* Cu3Au-type MnPt₃, Co-for-Mn substitution, 1 out of 8: DFT (r2SCAN) spin polarisation near the Fermi level 6.27 %, total magnetic moment per cell 33.61 μ_B, largest single-site spin moment (m_max) 3.998 μ_B
* tetragonal Ta₂Mo (space group P4/mmm): MACE-MPA-0 (machine-learned potential) GH 63.56 GPa, aggregate Young's modulus Y (VRH) 175.6 GPa, single-crystal elastic constant C11 394.1 GPa, single-crystal elastic constant C12 174.6 GPa, single-crystal elastic constant C13 175.0 GPa, single-crystal elastic constant C33 386.0 GPa
* monoclinic CaRuZn (space group C2/m), La-for-Ca substitution, 1 out of 12: hybrid DFT (HSE06) ΔE_sub -0.28 eV
* ZrCuGeAs (space group P4/nmm), Si substituting for Ge, 25% Si: DFT-PBEsol density of states within about 0.4 eV of the Fermi energy 0.224 states/eV per atom
* monoclinic AgCdInSe₃ (space group Cm), (010)-oriented surface, t_film = 10.7 Å: MACE-MPA-0+D3(BJ) (machine-learned potential) specific surface energy 0.45 J m⁻²
* monoclinic In₂Al₂PSb₃ (space group Cm), (010)-oriented surface, t_film = 10.9 Å: DFT (LDA) electron affinity (EA) 4.31 eV
* rhombohedral MgHf₂C (space group R3m), (112̄0)-oriented surface, t_film = 9.8 Å: r2SCAN+SOC WF 3.34 eV
* trigonal NbS (space group P3̄m1), B-for-S substitution, 1 out of 18: DFT-PBEsol density of states within about 0.4 eV of the Fermi energy 0.581 states/eV per atom